Relaxed structures from a DFT study of the aqueous oxidation of the Si-C bond of Si(OSiH3)(OH)2-CH3 (a cluster model of a low-k organosilicate) by HO2⁻; 3 further explicit waters, multistep oxidation

They can include metastable forms and fragments. Learned potentials proposed many of the starting structures.

The reactants' complex (1 C, 15 H, 8 O and 2 Si atoms, charge -1, singlet), relaxed in B3LYP-D4 in a continuum of water:
26
pbc="F F F"
O -1.291 -1.302 -0.997
Si 0.291 -0.79 -0.873
O 0.7 -0.603 0.668
O 0.38 0.675 -1.664
Si -0.549 1.876 -2.278
C 1.353 -1.977 -1.821
O -1.217 -1.06 2.339
O -2.335 -0.66 1.514
O -2.004 1.993 1.646
O 2.892 -1.736 1.634
O 0.703 1.905 1.472
H -1.823 -1.112 -0.192
H -0.423 -0.918 1.709
H -1.111 1.482 -3.596
H 0.299 3.079 -2.459
H -1.674 2.21 -1.368
H 2.394 -1.619 -1.862
H 0.992 -2.095 -2.855
H 1.354 -2.97 -1.342
H -2.293 0.341 1.56
H -2.311 2.395 0.819
H -1.011 2.033 1.594
H 2.746 -2.691 1.579
H 2.058 -1.329 1.254
H 1.115 1.93 2.347
H 0.764 0.944 1.174

The products' complex (1 C, 15 H, 8 O and 2 Si atoms, charge -1, singlet), relaxed in B3LYP-D4 in a continuum of water:
26
pbc="F F F"
O -1.265 0.098 -0.544
Si -0.274 -0.611 0.463
O -0.068 0.164 1.909
O -0.715 -2.128 0.929
Si -1.332 -3.553 0.404
C 2.319 -1.465 0.33
O -0.385 1.459 -2.631
O 1.23 -0.751 -0.256
O -2.146 2.49 0.15
O 0.412 2.821 1.222
O 1.845 1.89 -1.022
H -0.739 0.917 -1.858
H 0.146 1.123 1.812
H -1.35 -4.499 1.544
H -0.496 -4.115 -0.687
H -2.716 -3.367 -0.101
H 2.599 -1.032 1.304
H 3.181 -1.4 -0.349
H 2.06 -2.527 0.475
H -1.013 2.189 -2.731
H -1.876 1.55 -0.088
H -2.806 2.397 0.852
H 0.97 2.607 0.438
H -0.504 2.866 0.86
H 1.12 1.925 -1.688
H 1.804 0.951 -0.735

An intermediate (1 C, 15 H, 8 O and 2 Si atoms, charge -1, singlet), relaxed in B3LYP-D4 in a continuum of water:
26
pbc="F F F"
O 0.659 -1.881 -0.534
Si -0.279 -0.491 -0.35
O -0.461 0.518 -1.712
O -1.749 -1.354 -0.732
Si -2.222 -2.907 -0.65
C -0.83 0.062 1.355
O 1.299 0.533 -0.036
O 2.15 0.666 -1.209
O 1.19 3.065 0.849
O 3.012 -0.49 1.825
O -0.746 3.261 -1.198
H 1.605 -1.742 -0.386
H -1.171 0.221 -2.299
H -1.636 -3.742 -1.735
H -3.702 -2.961 -0.793
H -1.867 -3.541 0.65
H -1.274 -0.79 1.895
H -0.032 0.493 1.976
H -1.622 0.822 1.244
H 1.481 0.86 -1.898
H 1.233 2.106 0.583
H 0.801 3.06 1.735
H 2.584 -1.3 2.137
H 2.38 -0.119 1.159
H -0.112 3.342 -0.452
H -0.689 2.307 -1.427
